Computed values

Calculations on the Au_Hf defect in monoclinic HfO₂ (P2₁/c, #14) (charge 0, spin 1/2, about C1 symmetry, nucleus: O with 3 Hf at 2.07 to 2.15 Å, 2.7 Å from the atom with the most spin) with HSE06 (remark: this charge is never the stable one) yield a ¹⁷O A-tensor eigenvalue of smallest magnitude of 0.60 MHz, a ¹⁷O principal hyperfine coupling constant (middle by magnitude) of 0.86 MHz, a ¹⁷O A-tensor eigenvalue of largest magnitude of -10.6 MHz and a core-polarization contribution to the ¹⁷O isotropic hyperfine coupling constant of 2.94 MHz.

With r2SCAN-D4//ωB97X-D3(BJ), we obtain for the gas-phase dissociative ionization e⁻ + HfCpBr → HfCp + Br⁺ + 2 e⁻ (remark: not checked against measurements; a ground state's spin is unsure) a thermodynamic threshold (T = 0 K) of 16.74 eV.

Calculations on the loss of OH from GaCl(OH)₂ to give GaCl(OH) in the gas phase with CCSD(T)//ωB97X-D3(BJ) (remark: not checked against measurements) yield an energy required to break the bond at T = 0 K of 4.40 eV.

Calculations on the reaction SiHCl* → SiCl* + H* (decomposition of an adsorbed fragment; the group's H moves to a surface Ge atom that is bonded to its site) bridging neighbouring atoms of two dimers in one row (Ge and Ge) on Si(001) 2×1 surface with the first layer replaced by Ge, without co-adsorbates (2.36 nm² cell) with rev-vdW-DF2//r2SCAN+rVV10 (remark: not checked against measurements; the initial surface has a lower form) yield a reaction energy to the product at the most stable site found of -0.49 eV.

With rev-vdW-DF2//r2SCAN+rVV10, we obtain for the reaction Zn* + 2 F* + CH3OH(g) → Zn vacancy + ZnF(OCH3)(g) + HF(g) at a top Zn atom (originally bonded to 4 F and 1 O) on fluorinated ZnO(101̄0) in the wurtzite structure, 11.9×10¹⁴ F/cm² (1.34 nm² cell) (remark: r2SCAN+rVV10 missed its lab check on which materials etch; the surface is metastable, as it has a lower form) an overall ΔE per removed atom of 2.54 eV.

With optB88-vdW//rev-vdW-DF2, we obtain for O atom adsorbed on Rh(111) at a CO precoverage of 6.0 nm⁻² (1.01 nm² cell) (remark: the same calculation in rev-vdW-DF2 missed its lab check on clean surfaces) an E_f (vs. H₂O(g), H₂(g)) of 0.46 eV and a change in adsorption energy relative to the clean surface (positive = weaker binding) of 0.31 eV.

With r2SCAN+rVV10//rev-vdW-DF2, we obtain for acac adsorbed on Si-terminated IrSi(011) (axes b < a < c) (acac: acetylacetonate) (remark: the same calculation in rev-vdW-DF2 missed its lab check) a formation energy taking CH₄(g), H₂O(g) and H₂(g) as reference states of 3.76 eV.

Calculations on the gas-phase reaction [CH3][N]1[SiH]2[N]([CH3])[C]12[CH3] → [CH3][N]1[SiH]2[N][C]12[CH3] + CH3 with a collision-limit estimate on CCSD(T)//PBE0-D3(BJ) with Lindemann falloff (remark: not checked against measurements) yield a lg(k_upper / s⁻¹) at 300 °C, 100 Pa of N₂ of -6.5.

Calculations on the reaction Nb(CH3O)* + H* → Nb* + CH3OH* on Si-terminated NbSi2(10-12) with harmonic transition-state theory on rev-vdW-DF2 (remark: this method missed its lab check on barriers; the surface itself rearranges; a much lower path may exist) yield a log10 of the reverse reaction rate per site in s⁻¹ at unit coverages and 300 °C of 9.1.

With PBEsol + Boltzmann transport with a constant mean free path, we obtain for rock-salt LuS (Fm-3m) (r2SCAN structure) (remark: not checked against measurements) a transverse ordinary magnetoresistance Δρ/ρ_0 (three-axis mean, B × mean free path = 100 T·nm) of 0.59 %, a transverse ordinary magnetoresistance Δρ/ρ_0 (three-axis mean, B × mean free path = 1000 T·nm) of 11 %, an orbital contribution to the longitudinal magnetoresistance at Bλ = 100 T nm, averaged over x, y and z of 0.26 % and an orbital contribution to the longitudinal magnetoresistance at Bλ = 1000 T nm, averaged over x, y and z of 2.4 %.

With r²SCAN, we obtain for the Σ75 (7-51)[11-2] symmetric tilt grain boundary in rock-salt TaC (remark: not checked against measurements; a lower structure may exist; may depend on the cell's size) a grain-boundary energy, γ_GB of 2.342 J m⁻² and a V_exc/A of 0.49 Å.

Calculations on the Ge-Si oxidation reaction of GeH(GeH₃)₂-SiH₃ (a molecular model of SiGe) with aqueous peroxyacetic acid (3 further explicit waters, etchant at 1 mol/L, one-step oxidation) with LC-ωPBE-D3(BJ)/SMD//B3LYP-D4 (remark: this method missed its lab check; the change with temperature is unreliable; ωB97M-V's barriers for Ge and SiGe are far above those from measured etch rates) yield a per-bond log10 TST rate (rate in s⁻¹) for 1 M etchant at T = 80 °C of -7.4.

Calculations on O at the Rh(111)/bcc Ta(110) coincidence interface (one solute atom per 0.75 nm², matched at 6:5 surface cells, rotated by 19.5°, Ta strained by -0.4% and -2.4%) with r²SCAN (remark: not checked against measurements; an idealized interface, with no sites tried inside the Ta; the host has moments that may be an artifact; the conductor would break within itself first) yield a free-surface segregation energy from an interstitial site in bulk Rh (negative if bound) (solute on the Ta fracture surface) of -6.21 eV.

With GGA-PBEsol, we obtain for the band of the O-H stretch of weakly hydrogen-bonded OH bonded to two Al (2 modes per cell) at the reacting site after the step O-H* + SiCl4 → O-SiCl3* + HCl on hydroxyl-terminated α-Al₂O₃(0001) (15.3 μ-OH/nm²) (1.4 nm² cell) (remark: such values missed their lab check in r2SCAN+rVV10; the product may have lower forms) an intensity-weighted centroid of the harmonic frequencies of 3650 cm-1.

With harmonic transition-state theory on r2SCAN+rVV10//rev-vdW-DF2, we obtain for C₂H₄* + O* -> CH₂CH* + OH* on Ru (101̄5) (remark: the same calculation in rev-vdW-DF2 missed its lab check on barriers) a log10(k_f/s⁻¹) at 200 °C, per site at unit coverages of -4.7, a log10(k_f/s⁻¹) at 300 °C, per site at unit coverages of -1.6, a log10(k_f/s⁻¹) at 400 °C, per site at unit coverages of 0.6 and a log10 of the reverse reaction rate per site in s⁻¹ at unit coverages and 300 °C of 0.0.

Calculations on gaseous SeCl(SH) with PBE0-D3(BJ) yield an interatomic distance between the central selenium atom and the chlorine atom of the ligand of 2.181 Å, an interatomic distance between the central selenium atom and the sulfur atom of the ligand of 2.148 Å, a q_IAO of the central Se of 0.24 e and a QTAIM atomic charge q(Se) at the central atom of 0.44 e.

With PBE0-D3(BJ)//ωB97X-D3(BJ), we obtain for the gas-phase ion-pair formation e⁻ + MoO2Cl(OMe) → MoO2Cl⁻ + OCH3⁺ (rearranged) + e⁻ (remark: not checked against measurements; a ground state's spin is unsure) a thermodynamic threshold (T = 0 K) of 8.94 eV.

With r2SCAN-D4//ωB97X-D3(BJ), we obtain for the dissociation of GeF₃Br into GeF₂Br and F in the gas phase (remark: not checked against measurements) an energy required to break the bond at T = 0 K of 5.07 eV.

Calculations on the Nb + Te system (two neutral atoms in free space) (lowest electronic state found, spin-unrestricted) with scalar-relativistic LDA (remark: unlike r2SCAN's) yield a net number of unpaired electrons at 1.4 Å of 1.

Calculations on a surface O atom (bonded to Zn and Ga, and to Zr of the adsorbate; 0.6 Å below the adsorbate-free surface's top heavy atom) beside reacted Zr(NMe2)4 (turned into C8H25N4Zr (with H from the slab, on Ga and O)) on a-InGaZnO₄ functionalized with OH at 6.9 groups/nm² (coverage 0.86 per nm²) with HSE06 ΔSCF on r2SCAN+rVV10 geometries (remark: its lab check passed, but had no case like this; one small patch, and a learned potential made the glass; the surface is metastable, as it has a lower form; other products may be lower) yield an O 1s binding energy (referenced to the vacuum level of the adsorbate-free surface, calibrated to one measured line) of 534.46 eV and an E_B(O 1s) − E_B(substrate O 1s) of -0.07 eV.

Calculations on Heusler MgNi₂In (r2SCAN structure) with r2SCAN + SOC + Boltzmann transport with a constant relaxation time (remark: the same calculation in r2SCAN missed its lab check on Hall coefficients for a constant mean free path; the mean Hall coefficient's sign depends on the scattering that is assumed) yield a 295 K ordinary Hall coeff. (low field, − for electrons, + for holes) of 0.084 ×10⁻¹⁰ m³/C.

With rev-vdW-DF2, we obtain for MoOBr4 adsorbed on Mo/Si-terminated tetragonal MoSi2(110) (remark: this method missed its lab check) a ΔE_ads (negative for stable adsorption) of -5.56 eV and an E_f (vs. Mo(s), HBr(g), H₂O(g), H₂(g)) of -6.60 eV.

Calculations on the (P_Si–Hᵢ) defect complex in 4H-SiC (P6₃mc, #186) (on the quasi-cubic site of Si, net spin 0 μB at charge +2 and 1 μB at charge +1, in a metastable form at charge +1) with HISS (remark: one charge is never the lowest (negative U); it has rearranged away from the named sites; the pair isn't bound at some charges; such values missed their lab check) yield a Franck–Condon energy E_FC in final charge state +2, from the ground-state geometry of initial charge state +1 of 0.85 eV.

With r²SCAN, we obtain for the Co_Al defect in Al₃Zr (I4/mmm, #139) (the 4d Al site, D023 structure) (remark: not checked against measurements; it's magnetic in only some functionals) a ΔE_f relative to the most stable Co site (Al-rich limit set by E_f = 0 for a native defect) of 1.15 eV, a ΔE_f relative to the most stable Co site (Zr-rich limit set by E_f = 0 for a native defect) of 0.32 eV and a defect formation energy relative to the lowest-energy Co site, with chemical potentials halfway between their extremes of 0.32 eV.

Calculations on a neutral C atom on N's site in clean InN(0001)-(2×2) surface with In adatoms (1.30 nm² cell) with RPBE//r2SCAN+rVV10 (remark: r2SCAN+rVV10 missed its lab check; its electronic state is in doubt; the polar slab has an unscreened field) yield an energy change on moving the atom from the sixth layer to the second layer of -0.70 eV and a segregation energy from layer 6 to layer 4, negative if favorable of -0.23 eV.

Calculations on the reaction SiH₂I(g) + e⁻ → SiH₂⁺(g) + I(g) + 2e⁻ with B2GP-PLYP-D3(BJ)//ωB97X-D3(BJ) (remark: not checked against measurements) yield a thermodynamic threshold (T = 0 K) of 11.24 eV.

Calculations on the asymmetric Σ3 [11̄0] tilt boundary of a (111̄)/(1̄1̄5) bicrystal of bcc Mo with r²SCAN yield a shortest Mo–Mo interatomic distance of 2.48 Å.

With r2SCAN-D4//ωB97X-D3(BJ), we obtain for gaseous MoMeF3 (name: trifluoro(methyl)molybdenum) (remark: not checked against measurements) a vertical IE of 8.85 eV, a first adiabatic ionization energy of 8.52 eV, a vertical electron affinity of 0.11 eV, an adiabatic electron affinity (AEA) of 1.15 eV and a VDE (anion) of 2.09 eV.

With ωB97M-V/C-PCM//B3LYP-D4, we obtain for the aqueous reaction with reactants HF and SiF₂(NH₂)₂ and products NH₃ and SiF₃(NH₂) (undissociated molecules at 1 mol/L in pure water, no explicit solvent) (remark: checked against only a few measurements) a reaction Gibbs energy Δ_rG at 25 °C of -66.0 kJ/mol.

With r2SCAN + harmonic transition-state theory, we obtain for defect-free O site near the all-amorphous interface of HfO₂ on InGa₃Zn₂O₈ (0.1 Å into the amorphous HfO2 from interface 2, total charge +1, reaction: O-H → H on another O, sought towards the channel's middle) (remark: one path at one site in one model; only H's modes are counted; no tunnelling; not checked against measurements) a deuterium kinetic isotope effect (k_H/k_D) for the backward reaction at 125 °C of 3.8 and a deuterium kinetic isotope effect (k_H/k_D) for the backward reaction at 400 °C of 2.4.

Calculations on the O⁻ + MoOCl₂(AsH₃)⁺ ion-pair channel of gas-phase MoO₂Cl₂(AsH₃) under electron impact with r2SCAN-D4//ωB97X-D3(BJ) (remark: not checked against measurements) yield a thermodynamic threshold (T = 0 K) of 11.71 eV.

Calculations on tetrakis(dimethylamido)hafnium adsorbed on a full inhibitor layer of 1,3-dimethylimidazol-2-ylidene (bound by IMe → C5H7N2* + ½ H2; 3.4 per nm²), less one molecule per cell, on Cu (111), bare (1.48 nm² cell) with r2SCAN+rVV10 yield a closest-contact distance r_min from adsorbate H to inhibitor H of 2.04 Å, a z-position of the precursor Hf relative to the top heavy atom of the undisturbed layer of 1.6 Å and a Bader charge of the adsorbate of -0.04 e.